DFT results

## NbW [Cmmm, no. 65]
GGA-PBE results
lattice constant a: 3.238 Å
lattice parameter b: 4.561 Å
c: 4.586 Å
mass per unit volume: 13.57 g/cm^3
average nearest-neighbour interatomic distance: 2.797 Å
shortest nearest-neighbor distance: 2.797 Å

## ζ′-Au₅Sn, substitutional arsenic on the tin site (As(Sn)), site fraction 1/4
GGA-PBEsol results
lattice constant a: 5.051 Å
c: 14.40 Å
mean dopant-site bond length (CN = 12): 2.903 Å
change in average atomic volume: -0.995 %

## ZrN [P63/mmc]
GGA-PBEsol results
lattice constant a: 3.164 Å
c: 5.440 Å
mass per unit volume: 7.409 g/cm^3
average nearest-neighbour interatomic distance: 2.278 Å
shortest nearest-neighbor distance: 2.278 Å
lab value: ZrN (NaCl type, Fm-3m): density 7.349 g/cm³ (X-ray density)

## VTaSe₄ [P6̄m2, no. 187], substitutional antimony on the selenium site (Sb(Se)) (next to 3 V), 25% Sb doping, -0.8% biaxial strain in the (0001) plane
PBE+D3(BJ) results
lattice constant a: 3.348 Å
c: 12.65 Å
mean dopant-site bond length (CN = 3): 2.834 Å
change in average atomic volume: 4.220 %